Pt₂SrBa₃O₉ (space group #164)
functional: r2SCAN meta-GGA
normalized volume derivative of the magnetic moment, (V/M)(dM/dV): 0.06
incompressibility K: 117 GPa